Calculated properties

HSE06 run on rhombohedral W2ScLuN6 (R3) finished: computed band gap = 2.43 eV
HSE06 run on Tl3Ag2SbTe4 (C2/m) finished: computed band gap = 0.55 eV